Simulation summary

compound, symmetry, system, functional, result
Ti₅NiBPbSi, "Pm, No. 6", -, LDA, density of states within about 0.4 eV of the Fermi level 0.939 states/eV per atom; energy of mixing from Ti5NiBSi2 and Ti5NiBPb2 in the Amm2 structure 14.14 meV/atom
SnTi₅N₆, "C2/m, No. 12", "neutral v_Ti defect (site 3 of 3), 24-atom cell", PBEsol, density of states within about 0.4 eV of the Fermi level 0.369 states/eV per atom